Simulation summary

Formula & System & Method & Remark & In 3d binding energy relative to the average for indium in the defect-free film [eV] \\
\hline
underdense amorphous InGaZnO$_4$ of density 4.75 g/cm³ & In atom (with a share of the trapped electrons; neighbours O at 2.10, 2.16, 2.18, 2.20 and 2.57 Å; nearest metal In at 3.04 Å; 1.93 Å from the defect) at an O vacancy (charge 0; the missing O was bonded to 3 In; nearest metals In at 1.8 Å, In at 1.9 Å, In at 2.3 Å, Ga at 3.2 Å and Zn at 3.6 Å) & HSE06 ΔSCF on r2SCAN geometries & not checked against measurements; a learned potential made the glass & -0.68 \\